Na3VO4 (Pmn21) was studied in DFT-r2SCAN, where its enthalpy of formation equals -2.34 eV atom⁻¹. Measurements on Na3VO4 (phase not stated) find a formation enthalpy of -1757.9 kJ/mol, or -2.2774 eV/atom (298 K).
Within DFT-r2SCAN, NiAs-type BiRh is found to have an enthalpy of formation of -0.19 eV atom⁻¹.
rhombohedral ZnYPO (R-3m, #166) was studied in DFT-HSE06, where its enthalpy of formation equals -2.01 eV atom⁻¹.
Within DFT-r2SCAN, Rb2CrSe3 (C2/c) is found to have an enthalpy of formation of -1.05 eV atom⁻¹.